Task: estimate the AM05 result for ZnN6 in C2 (remark: doubtful: it includes the strain energy of another functional's geometry).
Answer: energy of formation 0.37 eV per atom
As measured, ZnN6 (phase not stated) has a formation enthalpy of 52 kcal/mol (298.15 K).

Task: estimate the rev-vdW-DF2 result for Ga4N2AsSb in Pmm2.
Answer: density of states within about 0.2 eV of the Fermi level 0.193 states/eV per atom